DFT results

compound & system & functional & remark & result \\
\hline
In(101) on a ZnF2(110) substrate & - & r²SCAN+rVV10 with HSE06 band edges & - & electron Schottky barrier 0.81 eV \\
Ga2AsSb(001) with an Os overlayer & - & r²SCAN with HSE06 band edges & this method failed a lab check: a barrier's change between two contacts on one III–V crystal; this method failed a lab check: a barrier's change between two nitrides or other such compounds on Si or Ge & electron Schottky barrier 0.04 eV; hole Schottky barrier 0.37 eV \\
hexagonal Yb3Si5(10-10) deposited on hexagonal CdBr2(0001) [4H polytype] & - & r²SCAN+rVV10 with HSE06 band edges & this method failed a lab check: a barrier's change between two metals on one substrate & electron Schottky barrier 0.05 eV; hole Schottky barrier 3.84 eV \\
interfacial Hf occupying the Ga site at the Au(001)/β-Ga2O3(100) contact & 2.83 x 10^14 cm^-2 & HSE06 & a lone dopant may differ; an idealized interface; the same calculation in r2SCAN failed its lab check on Si and Ge & electron Schottky barrier height 0.15 eV; φB,p 4.03 eV \\
W2B on Ge(110) & - & r²SCAN with HSE06 band edges & this method failed its lab check & electron Schottky barrier 0.48 eV; hole Schottky barrier 0.17 eV \\
AlGaSb2(110) with a Zn overlayer & - & r²SCAN with HSE06 band edges & this method failed a lab check: a barrier's change between two contacts on one III–V crystal; this method failed a lab check: a barrier's change between two nitrides or other such compounds on Si or Ge & electron Schottky barrier 0.50 eV; hole Schottky barrier 0.35 eV \\
InP(001) with a Pd2Si overlayer & - & r²SCAN with HSE06 band edges & this method failed a lab check: a barrier's change between two contacts on one III–V crystal; this method failed a lab check: a barrier's change between two nitrides or other such compounds on Si or Ge & electron Schottky barrier 0.35 eV; hole Schottky barrier 0.99 eV \\
Si(111) with a Gd3Si5 overlayer, with interfacial Bi & - & r²SCAN with HSE06 band edges & this method failed its lab check; 4f levels left out & electron Schottky barrier 0.05 eV; hole Schottky barrier 1.07 eV \\